Simulation summary

PBEsol+D3(BJ) gives RbHg<sub>4</sub>As<sub>3</sub> [No. 123] (remark: doubtful: it includes the strain energy of another functional's geometry) a formation energy per atom of 0.03 eV/atom.